| Formula | Symmetry | Case | Theory | Remark | Result |
|---|---|---|---|---|---|
| gas-phase abstraction Ru(C2H5)Cp(CO)2 + H → Ru(C2H4)Cp(CO)2 + H2 | - | - | transition-state theory with Eckart tunneling on PW6B95-D3(BJ)//ωB97X-D3(BJ) | not checked against measurements | log₁₀ of the rate coefficient in cm³ molecule⁻¹ s⁻¹ at 100 °C in the high-pressure limit -12.4; log₁₀ of the rate coefficient in cm³ molecule⁻¹ s⁻¹ at 200 °C in the high-pressure limit -12.1; log₁₀ of the rate coefficient in cm³ molecule⁻¹ s⁻¹ at 300 °C in the high-pressure limit -11.8; log₁₀ of the rate coefficient in cm³ molecule⁻¹ s⁻¹ at 400 °C in the high-pressure limit -11.6 |
| a-InGaZnO4 (cooling rate 270 K/ps) | - | O atom (bonded to 2 In and 1 Ga; 3.38 Å from the defect) at an O vacancy holding one H (charge +1; as H on metal; the missing O was bonded to 1 In and 3 Zn; nearest metals Zn at 1.9 Å, Zn at 2.3 Å, In at 2.6 Å, Zn at 2.9 Å and Ga at 3.2 Å) | r2SCAN | not checked against measurements; a learned potential made the glass; includes a lasting rearrangement of the glass; without the cell's charged background, about 0.2 eV higher per unit of positive charge; with the core hole its sign may differ | initial-state O 1s core-level shift (CLS) from the mean O binding energy in the defect-free film 0.08 eV; defect-induced initial-state shift in the O 1s binding energy of the same atom -0.17 eV |
| hydroxylated (-111) face of monoclinic-phase ZrO2 bearing 4.5 bridging OH groups per square nanometer | - | surface O atom (bonded to 3 Zr, and to Hf of the adsorbate; 0.9 Å below the adsorbate-free surface's top heavy atom) beside the adsorbed product of the step O-H* + Hf(NMe2)4 → O-Hf(NMe2)3* + HNMe2, coverage 0.75 per nm² | r2SCAN on r2SCAN+rVV10 geometries | the product may have lower forms | ground-state Bader charge of O -1.36 e; q_Bader(O) with the core hole (hole charge included) -0.84 e |
| amorphous Si3N4 with surface densities of 4.3 NH2 and 4.3 NH per nm² | - | reaction [C11H19O2]* + Ru(EtCp)2 → EtCp* + [C11H19O2]Ru(EtCp) (Ru(EtCp)2 = bis(ethylcyclopentadienyl)ruthenium) at a full inhibitor layer of 2,2,6,6-tetramethyl-3,5-heptanedione (enol) (bound by Hthd + NH2* → C11H19O2* + NH3; 1.7 per nm²), 1.16 nm² cell | optB88-vdW//r2SCAN+rVV10 | not checked against measurements; from a constrained structure, not a true saddle; its edge-sharing tetrahedra may be unusually reactive; one patch of a glass that a learned potential made; the slab has a lower form | ETS − E(separated reactants) 9.42 eV; activation barrier relative to the adsorbed state 10.50 eV |
| H2O2 + GeH2(OH)(SnH3) → H2O + GeH2(OH)(OSnH3) (in water) | - | undissociated molecules at 1 mol/L in pure water, no explicit solvent | LC-ωPBE-D3(BJ)/SMD//B3LYP-D4 | checked against only a few measurements | free-energy change ΔG from reactants to products at 25 °C -359.0 kJ mol⁻¹ |
| a-SiOCN containing 11 at.% H (Si40O40N18C10H14 cell) | - | reaction Si-O + H2 → Si-H + H-O of one molecule with one Si-O bond, at one 1.63 Å bond picked as typical, with the attacked Si bonded to 3 O and 1 C, and the leaving O to 2 Si at an angle of 160° to the bond | r2SCAN on r2SCAN+rVV10 geometries | not checked against measurements; the glass is a bond-switching model | relative energy ΔE of the reactant complex (free gas + empty glass = 0) 0.31 eV |
| 4H-SiC | P6_3mc | Cu dopant on a C site, on the 2a site with 4 Si neighbours at a mean 1.89 Å | DD-RSH-CAM | - | nearest-neighbour Cu–Si distance, charge state +3 2.28 angstrom; Cu displacement from the ideal lattice site, charge state +3 0.55 angstrom; nearest-neighbour Cu–Si distance, charge state +2 2.17 angstrom; Cu displacement from the ideal lattice site, charge state +2 0.30 angstrom; nearest-neighbour Cu–Si distance, charge state +1 2.16 angstrom; Cu displacement from the ideal lattice site, charge state +1 0.22 angstrom |
| C + Mg system (two neutral atoms in free space) | - | lowest electronic state found | scalar-relativistic r2SCAN | - | E_HOMO at R = 0.7 Å -5.16 eV; E_HOMO at R = 0.8 Å -4.74 eV; E_HOMO at R = 0.9 Å -4.79 eV; E_HOMO at R = 1 Å -4.68 eV; E_HOMO at R = 1.1 Å -5.03 eV; E_HOMO at R = 1.2 Å -5.17 eV |
| HfO2 | Pca21 | Si migration by the vacancy mechanism, path: the lowest for long-range travel along one line, on Hf's site, paired with a vacancy of Hf, charge -4 | r2SCAN | a rival form or path lies close; not checked against measurements | lowest eigenvalue of the saddle-point elastic dipole tensor relative to the orientation-averaged ground state (positive for lattice expansion) -19.9 eV; middle principal value of the elastic dipole difference between the transition state and the orientational average of the ground state, positive for expansion -9.0 eV; max. principal value of the migration dipole tensor, transition state minus orientational average of the ground state (> 0 for expansion) -4.7 eV |
| rutile TiO2 | - | (001) film strained 50% of the way to the lattice of SnO2, space group I-4, the ideal rutile cell's axes a ≤ b | LDA | the same calculation in r2SCAN+rVV10 missed its lab check; its symmetry isn't settled; r2SCAN+rVV10 missed a lab check of how strain shifts anatase's soft mode; undoped rutile TiO2 comes out much too soft | soft-mode wavenumber along a 107 1/cm; ω_soft (E ∥ b) 107 1/cm; wavenumber of the soft transverse optical phonon polarised along c 108 1/cm; Δε_soft/ε_ion along a 0.30; soft-mode fraction of the ionic dielectric constant along b 0.30; c-axis soft-mode contribution normalized to the c-axis ionic dielectric constant 0.99 |
| α-cristobalite SiO2(101) with 4.9 Si-H per nm² | - | etch step (*O)3SiH + HF(g) + NH3(g) → (*O)2SiHF + *OH + NH3(g) (HF breaking the Si-O back bond, with NH3 as the proton's relay), 1.63 nm² cell | r2SCAN+rVV10 | this method missed its lab check on barriers; a higher saddle may lie on the way; the saddle covers only a later part of the step | Ea (from the adsorbed state) 0.46 eV; relative TS energy (separated reactants = 0) -0.52 eV |
| reaction Co(CH3CH(CH2)NC(CH3)NCH(CH3)CH3)(iPr-amd)* → Co(iPr-amd)* + CH3CH(CH2)NC(CH3)NCH(CH3)CH3* on Co(0001) | - | iPr-amd: N,N'-diisopropylacetamidinate | optB88-vdW//rev-vdW-DF2 | this method puts whole depositions too far uphill | ΔE_rxn (species adsorbed separately) -0.05 eV |
| the aqueous equilibrium [Ga(H3SiO4)(H2O)5]²⁺ ⇌ [Ga(H3SiO4)(OH)(H2O)4]⁺ + H⁺ | - | ligand, in any protonation state: silicate | DLPNO-CCSD(T)/CBS//B3LYP-D4 plus ωB97M-V/SMD solvation with no outer waters and a literature proton hydration energy | the same calculation in ωB97M-V/SMD missed its lab check; the method's mean absolute error on like measurements is 4.4 log units | ionisation constant pKa at 25 °C -1.3 |
| Si0.5Ge0.5(100)-(2×1), with one H on each dimer atom | - | recoil ejection of GeH from the surface, kick along the outward normal to the group GeH as a whole, which has 1 Ge-Ge and 2 Ge-Si bonds to the surface and whose Ge lies 1.46 Å below the highest atom, 1.22 nm² cell at 0 K | r2SCAN molecular dynamics | not checked against measurements | threshold recoil energy 9.06 eV; recoil-threshold to frozen-atom-removal energy ratio 1.45 |
| gaseous RhI3 | - | name: rhodium triiodide | CCSD(T)//ωB97X-D3(BJ) | not checked against measurements; a ground state's spin is unsure | VIE 8.54 eV; adiabatic ionisation energy to the rearranged cation 8.80 eV; adiabatic EA 3.65 eV |
| reaction Al(acac)(CH3)* → Al(acac)* + CH3* on Al/Sc-terminated Al3Sc(111) | - | acac: acetylacetonate | optB88-vdW//rev-vdW-DF2 | this method puts whole depositions too far uphill | ΔE_rxn (species adsorbed separately) 0.61 eV |
| gas-phase reaction Si(OCH3)3(CH2CH2CH3) + HOSiH2OSiH2OH → Si(OCH3)2(CH2CH2CH3)(OSiH2OSiH2OH) + CH3OH | - | second reactant: a molecular model of a pair of neighbouring silanols; surface modeled: silica | ωB97M-V//ωB97X-D3(BJ) | not checked against measurements | ΔH_rxn at 298 K -43.8 kJ mol⁻¹; molar Gibbs energy change on reaction at 100 °C and a pressure of 1 bar -28.3 kJ mol⁻¹; molar Gibbs energy change on reaction at 200 °C and a pressure of 1 bar -23.9 kJ mol⁻¹; molar Gibbs energy change on reaction at 300 °C and a pressure of 1 bar -19.4 kJ mol⁻¹; molar Gibbs energy change on reaction at 400 °C and a pressure of 1 bar -14.8 kJ mol⁻¹ |
| gaseous IF5 | - | name: iodine pentafluoride | binary-encounter-Bethe (BEB) theory on Hartree-Fock orbitals with an ωB97M-V threshold | not checked against measurements | σ_max (total electron-impact ionization) 7.80 Å²; incident electron energy at maximum ionization cross section 121 eV |
| bare Ru(0001) | - | surface Ru atom (bonded to 9 Ru, and to Mo of the adsorbate; 0.1 Å above the adsorbate-free surface's top heavy atom) beside the adsorbed product of the step MoO2Cl2 → MoOCl2* + O*, coverage 0.99 per nm² | r2SCAN+rVV10 | the product may have lower forms | shortest Ru-Ru bond distance 2.63 angstrom; maximum Ru–Ru bond length 2.83 angstrom; d(Ru–Mo_ads) 2.35 angstrom |
| [Cu(NH3)5]²⁺(aq) + NH3(aq) ⇌ [Cu(NH3)6]²⁺(aq) | - | - | PBE0-D3(BJ)/SMD//B3LYP-D4 with 12 explicit outer waters | the same calculation in ωB97M-V/SMD missed its lab check; the method's mean absolute error on like measurements is 2.2 log units | log K for binding at 25 °C -3.2 |
| 3-layer stack of InSe in AbbA CaaC AbbA stacking | - | sites lettered from the bottom, anions in capitals, in an applied vertical field D/ε0, positive upward, atoms held fixed | rev-vdW-DF2 | not checked against measurements | out-of-plane electronic polarisability per unit area over ε_0 (gradient of the potential step against field) 22.41 angstrom |
| Cu | Fm-3m | interstitial I (I_i) diffusion, at rest I takes a site of Cu and pushes that atom out | RPBE on rescaled r2SCAN geometries | not checked against measurements; the small cell strains the interstitial, raising its energy; the small cell strains the saddle, raising its energy | 3D migration energy barrier Em without zero-point correction 0.84 eV; ZPE-corrected 3D migration barrier (ZPE from r2SCAN) 0.84 eV |
| Si(001)-(2×1) with all other surface sites capped by H | - | reaction PH2* + H* → PH* + H2(g) (elimination from an adsorbed fragment; the group's H leaves with the other site's H, and its P atom bonds to that site) at the two atoms of one dimer (Si-PH2 and Si-H), 2.36 nm² cell | RPBE//r2SCAN+rVV10 | not checked against measurements | ΔE_rxn (separated products) 0.99 eV; reaction energy with products still adsorbed 1.03 eV; E_des (product) -0.05 eV |
| gas-phase reaction WF → W + F | - | - | a collision-limit estimate on ωB97M-V//PBE0-D3(BJ) | not checked against measurements; a ground state's spin is unsure | log10 of an upper bound on the high-pressure rate constant in s⁻¹ at 200 °C -42.9; log10 of an upper bound on the high-pressure rate constant in s⁻¹ at 300 °C -32.8; log10 of an upper bound on the high-pressure rate constant in s⁻¹ at 400 °C -25.7 |
| AlN | P63mc | ordered alloy with Ca on 1 of 8 Al sites, wurtzite structure, neutral Al7CaN8 cell of symmetry Cm, in shear on (10-10) along [-12-10], other stresses relaxed | RPBE | the cell distorts with no load, and only one orientation of that was followed | shear stress (true) at 1.4% applied shear strain 1.18 GPa; shear stress (true) at 3.5% applied shear strain 2.90 GPa; shear stress (true) at 7% applied shear strain 5.54 GPa; shear stress (true) at 10.5% applied shear strain 7.75 GPa; shear stress (true) at 14% applied shear strain 9.40 GPa; shear stress (true) at 15.8% applied shear strain 10.0 GPa |
| adsorbed CH4 on the silicon-terminated (210) surface of HfSi (indexed with b < c < a) | - | - | detailed balance with unit sticking on r2SCAN+rVV10//rev-vdW-DF2 | the same calculation in rev-vdW-DF2 missed its lab check on binding energies | log10(kd/s⁻¹) for desorption at 200 °C 10.8; log10(kd/s⁻¹) for desorption at 300 °C 11.3; log10(kd/s⁻¹) for desorption at 400 °C 11.6 |
| one N2 molecule on free-standing monolayer 1H-MoS2 with one S vacancy in the upper face | - | - | RPBE-D3(0) on r2SCAN+rVV10 geometries | r2SCAN+rVV10 missed its lab check on the few such cases measured | adsorption energy (in its physisorption well on the upper side, negative if bound) -0.156 eV |
| Ag | Fm-3m | hop of a single Rh impurity into an adjacent Ag vacancy, 2.9 Å jump with fractional vector 0, 0.5, 0.5 | RPBE | not checked against measurements | migration energy Em 0.99 eV |
| amorphous In2O3 | - | O atom (bonded to 4 In; 3.82 Å from the defect) at an O vacancy (charge 0; the missing O was bonded to 4 In; nearest metals In at 2.0 Å, In at 2.0 Å, In at 2.4 Å, In at 2.7 Å and In at 4.0 Å) | HSE06 on r2SCAN geometries | such values missed their lab check; a learned potential made the glass; it may ionize in a larger cell | C_Q (e²qQ/h) of ¹⁷O -2.55 MHz |
| wurtzite AlN with Si on 4.17% of the cation sites and C on 4.17% of the anion sites | - | stress-free, one quasi-random Al46Si2C2N46 cell | LDA | the same calculation in r2SCAN+rVV10 missed its lab check | ordinary component of the high-frequency dielectric tensor, E ⊥ c 4.55; ε∞ parallel to c 4.78 |
| BaPdSi | P2_13 | r2SCAN structure | LAK + Boltzmann transport with a constant mean free path | not checked against measurements | orbital MR (B ⊥ I, Bλ = 100 T nm, three-axis average) 0.93 %; orbital MR (B ⊥ I, Bλ = 1000 T nm, three-axis average) 50 %; longitudinal Lorentz-force magnetoresistance Δρ/ρ0 (three-axis mean, B × mean free path = 100 T nm) 0.44 %; longitudinal Lorentz-force magnetoresistance Δρ/ρ0 (three-axis mean, B × mean free path = 1000 T nm) 16 % |
| a-InGaO (In:Ga = 3:1) | - | O atom (of a hydroxyl; neighbours In at 2.22 Å (which has 6 O), In at 2.26 Å (6 O), In at 2.60 Å (7 O); H at 0.975 Å; 0.97 Å from the defect) at interstitial H (charge +1; as a hydroxyl; nearest metals In at 2.6 Å, In at 2.7 Å, In at 2.8 Å, Ga at 2.9 Å and In at 3.5 Å) | r2SCAN ΔSCF | a learned potential made the glass; without the cell's charged background, about 0.2 eV higher per unit of positive charge | ΔBE(O 1s) relative to the O mean in the defect-free film 1.54 eV |